Within vdW-DF3-opt2, MgScSe2 (R-3m) is found to have a ΔHf of -1.42 eV per atom.

AgKO₂ (Pmmm, no. 47) was studied in DFT (LDA), where its ΔHf equals -0.98 eV per atom.

ZnHf₅ (P-62m, no. 189) was studied in PET-OMAD-S (machine-learned potential), where its ΔHf equals -0.01 eV per atom.

Within DFT-r2SCAN, SrBaSeTe (R3m) is found to have a ΔHf of -2.21 eV per atom.